Calculated properties

## ScNb3Co8 in R3m
MACE-MPA-0 (machine-learned potential) results
formation energy per atom: -0.19 eV/atom

## Pt5PbP in P4/mmm
MACE-MPA-0 (machine-learned potential) results
formation energy per atom: -0.27 eV/atom

## SnW3Se5Te3 in P3m1
r2SCAN+rVV10 results
formation energy per atom: -0.10 eV/atom

## TbTlS2 in R-3m
MACE-MPA-0 (machine-learned potential) results
formation energy per atom: -1.50 eV/atom

## Co3Al2 in P4/mmm
PBEsol results
formation energy per atom: -0.46 eV/atom

## CoNiSn in F-43m, No. 216
RPA@PBEsol results
remark: not the ground state; doubtful: it includes the strain energy of another functional's geometry
formation energy per atom: 0.10 eV/atom

## BaSrPt2Ga3 in Cm, No. 8
HSE06 results
remark: doubtful: it includes the strain energy of another functional's geometry
formation energy per atom: -0.80 eV/atom

## LiAlSe2 in R3m, No. 160
r2SCAN results
formation energy per atom: -1.14 eV/atom

## cotunnite-type SnCl2, starting from the P21/c structure
r2SCAN+rVV10 results
formation energy per atom: -1.20 eV/atom
measured: formation enthalpy = -338.1 kJ/mol (298 K, EMF measurements)

## Sc5In3 in P4/mmm, No. 123
TM results
remark: doubtful: it includes the strain energy of another functional's geometry
formation energy per atom: -0.39 eV/atom

## Mn4OsGa in C2/m, No. 12
optPBE-vdW results
remark: doubtful: it includes the strain energy of another functional's geometry
formation energy per atom: -0.01 eV/atom

## C20H14MnO10 in P-1, No. 2
rVV10 results
formation energy per atom: -0.55 eV/atom

## TaWCu2Rh2 in Imm2, No. 44
r2SCAN+SOC results
formation energy per atom: 0.04 eV/atom

## NaAlSiS4 in I-4, No. 82
rSCAN results
formation energy per atom: -1.15 eV/atom

## ScBi3Se2Te4 in Imm2
PBEsol results
formation energy per atom: -0.32 eV/atom

## Zr2OsSi2 in C2/m, No. 12
MACE-MPA-0 (machine-learned potential) results
formation energy per atom: -0.86 eV/atom